Computed values

tetragonal Fe3Ni2 (space group P4/mmm)
functional: DFT (r2SCAN)
magnetic moment per atom: 1.9 μB/atom
experiment: Fe0.6Ni0.4 (alloy, Fm-3m): saturation moment per atom = 1.82 μB

tetragonal Hg3BeTe4 (space group I-42m)
functional: r²SCAN+rVV10
rigidity modulus: 17.8 GPa
E-modulus: 47 GPa

pyrazine (C4H4N2)
functional: derived from diffusion Monte Carlo on cohesion (with LDA's fixed nodes) and from the RPA on formation and cohesion (on r²SCAN's orbitals)
cohesive-energy deficit in the random-phase approximation (RPA): 0.29 eV/atom

monoclinic Hg2InBi5 (space group Cm)
functional: r²SCAN+rVV10
magnetic moment per atom: 0.0 μB/atom

InTeS (space group P21/c), (011) surface
functional: r²SCAN+rVV10
surface formation energy: 0.4 J/m^2

trigonal BaMg2Sb2 (space group P-3m1)
functional: hybrid DFT (HSE06)
theoretical direct band gap: 2.14 eV

monoclinic BiScSe3 (1 0 -1) (space group P21/m)
functional: r²SCAN+rVV10
VBM depth below vacuum: 5.7 eV

tetragonal AgIn3Sb2Te2 (space group P-4m2)
functional: derived from r²SCAN and from the RPA on the volume (on r²SCAN's orbitals)
contraction due to the RPA correction: 2.5 %